First-principles data

DFT-HSE06 predicts that a (100)-oriented Zn2GaNO2 surface (Cmc21) (film thickness 14.4 Å) has a calculated band gap of 2.77 eV. r2SCAN+D3(BJ) predicts that GaAlS2Se (Cmc21) (remark: doubtful) has a hole mass (harmonic mean over directions) of 0.820 m_e. BLYP gives K3OBr (P4/mbm) a calculated smallest direct gap of 0.965 eV. MACE-MPA-0 (machine-learned potential) predicts that La6As2SbP3 (C2/m) has a bulk modulus of 63 GPa. CHGNet 0.3.0+D3(BJ) (machine-learned potential) predicts that RbFeO6I (P312) has a shear modulus (Hill average) of 9.62 GPa, a Young's modulus (Hill average) of 26.92 GPa, an elastic constant C11 of 80.16 GPa, an elastic constant C12 of 67.09 GPa, an elastic constant C13 of 27.93 GPa and an elastic constant C33 of 43.64 GPa. DFT (LDA) predicts that the (110) surface of Cs2Al2P2S (C2/m) (11.2 Å film) (remark: doubtful: it includes the strain energy of another functional's geometry) has a surface energy of 0.47 J/m². DFT-HSE06 predicts that substitutional Pt on the Rh site in NbRhSi (Pnma) (substituted fraction x = 1/8) has a density of states within about 0.4 eV of the Fermi level of 0.254 states/eV per atom. DFT (LDA) predicts that Ba3Zn2NiO6 (C2) has a largest spin moment on one atom of 1.383 μB. DFT-PBEsol gives substitutional Hf on the Ti site in TiNbCo6 (Fm-3m) (substituted fraction x = 1/4) a density of states within about 0.4 eV of the Fermi level of 1.254 states/eV per atom. optB88-vdW gives substitutional Hf on the Zr site in Zr2Pd9Ga (P4/mmm) (substituted fraction x = 1/4) a density of states within about 0.4 eV of the Fermi level of 0.338 states/eV per atom. SOGGA gives a neutral S vacancy (site 2 of 2) in ZrSSe (Pmn21) (24-atom cell) (remark: doubtful: the moment doesn't fit the electron count, so bands are partly filled on this k-mesh) a calculated widest gap near the Fermi level of 0.214 eV and a calculated gap between filled and empty levels of 0.000 eV. When ZrSSe (P-3m1) is measured, the band gap is 1.46 eV (single crystal, n-type, approximate). PBEsol+SOC gives substitutional Sn on the P site in CrVO4-type AlPO4 (substituted fraction x = 1/8) a net spin moment of the cell of 1 μB, a largest spin moment on one atom of 0.262 μB and a largest orbital moment on one atom, in size of 0.001 μB. DFT-PBEsol predicts that PtB (R-3m) has a density of states within about 0.4 eV of the Fermi level of 0.224 states/eV per atom. N12 gives the (001) surface of LiBeN (P21/c) (11.8 Å film) an ionization potential of 4.77 eV. DFT-HSE06 gives Pt5PdCu6 (P2/m) (remark: doubtful: it includes the strain energy of another functional's geometry) a formation energy of -0.18 eV per atom. PET-OMAD-S (machine-learned potential) predicts that a neutral vacant N site in Ti6N2O (P-31m) (27-atom cell, μ_i = μ_i(pure element)) has a formation energy of 4.42 eV. DFT-PBEsol gives Ti2TaGe (P4/mmm) a bulk modulus of 153 GPa. GAM gives Hf substituting for Ti (3-fold site) in Ti3ZnC2 (P63/mmc) (1 in 24) a density of states within about 0.4 eV of the Fermi level of 0.515 states/eV per atom. vdW-DF2 predicts that substitutional Sc on the Y site in YPtCuGa2 (P4/nmm) (substituted fraction x = 1/6) (remark: doubtful: it includes the strain energy of another functional's geometry) has a substitution energy of 0.80 eV. r2SCAN+rVV10 gives ScBiFe2O6 (R3) (remark: doubtful: it includes the strain energy of another functional's geometry) a formation energy of -2.08 eV per atom. DFT-r2SCAN predicts that a (10-10) film of Ca6AuSb2 (about 14 Å thick (on the ordered crystal's own axes), with Sr for the outermost Ca) has a density of states within about 0.2 eV of the Fermi level of 0.406 states/eV per atom. DFT-HSE06 gives substitutional Sb on the In site in TlSe-type In0.5Ga0.5Te (substituted fraction x = 1/8) (remark: doubtful: it includes the strain energy of another functional's geometry) a substitution energy of 1.87 eV. WC predicts that substitutional Ag on the Ni site in Ni3Sn-type Ni3In (16.7% Ag-doped) has a largest spin moment on one atom of 0.000 μB. HSEsol predicts that Zn2SnS4 (P-42m) has an onset of strong absorption (10 per μm) of 3.513 eV, a reflectance at 589 nm of 18.84 %, a refractive index at 589 nm of 2.534, an extinction coefficient at 589 nm of 0.000, a refractive index at 193 nm of 3.002 and an extinction coefficient at 193 nm of 1.847.